First-principles data

RaPo (space group Fm-3m, No. 225) by G0W0@r2SCAN -> calculated electronic energy gap Eg in the G0W0 approximation 2.85 eV
Ba2PbTiO6 (space group Pc) by G0W0 with spin-orbit coupling -> calculated Eg 2.36 eV